DFT results

compound & symmetry & system & theory & remark & substitution energy [eV] \\
\hline
nickel(II) bromide & - & Br-site S (S(Br)) in a sheet, 1 in 24 & MACE-MPA-0 (machine-learned potential) & - & 0.7 \\
MoSeTe & P-6m2, #187 & Te-site Sb (Sb(Te)), 1 in 8 & LDA & doubtful: it includes the strain energy of another functional's geometry & 1.0 \\
Ge3N4 & I-43d & C substituting for N, 1 in 16 & SevenNet-0 (machine-learned potential) & - & 2.4 \\
Ga3AsSb2 & P3m1, #156 & Sb-site P (P(Sb)) (site 2 of 2), 1 in 8 & PET-MAD-S 1.6 (machine-learned potential) & - & -0.4 \\
Na4CaCS & P-6m2, #187 & S-site As (As(S)), 1 in 4 & PBEsol & - & 2.3 \\
HgSiN2 & R3m, #160 & Si-site Ge (Ge(Si)), 1 in 7 & PBE+D3 & doubtful: it includes the strain energy of another functional's geometry & 1.7 \\
SnGe2SeTe2 & P3m1, #156 & Ge-site Sb (Sb(Ge)) (next to 6 Te), 1 in 8 & PBEsol & doubtful: it includes the strain energy of another functional's geometry & 0.6 \\
Mg2Zn2SeTe3 & Pm, #6 & Te-site P (P(Te)) (site 3 of 3), under +2% of biaxial strain in the (001) plane ({0001} on the underlying hexagonal axes), 1 in 12 & PET-OMat-S (machine-learned potential) & - & 1.1 \\
Sr2Ca2SiGe & Pmn21, #31 & Ca-site Sc (Sc(Ca)) (next to 1 Ge and 3 Si), 1 in 8 & AM05 & doubtful: it includes the strain energy of another functional's geometry & 0.4 \\
CeCu2Ge2 & I4/mmm, #139 & Ge-site Ga (Ga(Ge)), 1 in 10 & PBE & - & 0.1 \\
Ni3PtSi4 & Pm, #6 & Ni-site Ag (Ag(Ni)) (site 2 of 3), 1 in 12 & optB88-vdW & doubtful: it includes the strain energy of another functional's geometry & 2.4 \\
LaY2LuO6 & P3m1, #156 & Lu-site Mg (Mg(Lu)), 1 in 4 & SevenNet-l3i5+D3(BJ) (machine-learned potential) & - & 4.5 \\